Calculated properties

CaHfGeO5 (space group C2/c)
functional: HSE06 hybrid DFT
formation energy: -2.87 eV per atom

InGaB2N4 (space group I-42m)
functional: DD-PBE0
calculated band gap: 3.23 eV